Computed values

$\mathrm{La_{Sc}}$ in Sc$_{2}$Pd$_{5}$Al [Pbam, no. 55] (sublattice concentration 1/8) was studied in MS1, where its density of states within about 0.4 eV of the Fermi level equals 0.470 states/eV per atom. The (100) surface plane of LaRuCoB$_{2}$ [I$\bar{4}$m2, no. 119] (9.4 Å thin film) was studied in BEEF-vdW, where its work function equals 4.2 eV.